Simulation summary

* amorphous WO₃ with 4.1 × 10¹⁴ OH/cm² (model of W native oxide), tetrakis(dimethylamido)hafnium adsorbed on a full inhibitor layer of acetic acid (bound by AcOH + OH* → C2H3O2* + H2O; 3.4 per nm²), less one molecule per cell,, 1.46 nm² cell, gas at 10 Pa: transition-state theory on rev-vdW-DF2//r2SCAN+rVV10 (remark: not checked against measurements; one patch of a glass that a learned potential made; with estimated vibrations) log10 of the equilibrium fractional coverage by the intact molecule, ignoring reactions (250 °C) -7.0
* amorphous Si3N4 with 4.3 NH2 and 4.3 NH per nm², tricarbonyl(trimethylenemethane)ruthenium adsorbed on a full inhibitor layer of methanesulfonic acid (bound by MeSO3H + NH2* → CH3SO3* + NH3; 3.4 per nm²), 1.16 nm² cell, gas at 10 Pa: transition-state theory on r2SCAN+rVV10 (remark: not checked against measurements; one patch of a glass that a learned potential made; the slab has a lower form; with estimated vibrations) log10 of the equilibrium fractional coverage by the intact molecule, ignoring reactions (250 °C) -7.9
* amorphous SiO2 with 4.1 OH per nm², MoO2Cl2 adsorbed on a full inhibitor layer of (dimethylamino)trimethylsilane (bound by SiMe3(NMe2) + H* → SiC3H9* + C2H7N; 2.8 per nm²), less one molecule per cell,, 1.45 nm² cell, gas at 10 Pa: transition-state theory on r2SCAN+rVV10 (remark: not checked against measurements; one patch of a glass that a learned potential made; the slab has a lower form; with estimated vibrations) log10 of the equilibrium fractional coverage by the intact molecule, ignoring reactions (400 °C) -9.3
* amorphous Al2O3 with 7.2 OH per nm², MoO2Cl2 adsorbed on a full inhibitor layer of isopropanol (bound by iPrOH + OH* → C3H7O* + H2O; 3.6 per nm²), less one molecule per cell,, 1.11 nm² cell, gas at 10 Pa: transition-state theory on r2SCAN+rVV10 (remark: not checked against measurements; one patch of a glass that a learned potential made; the slab has a lower form; with estimated vibrations) log10 of the equilibrium fractional coverage by the intact molecule, ignoring reactions (400 °C) -4.4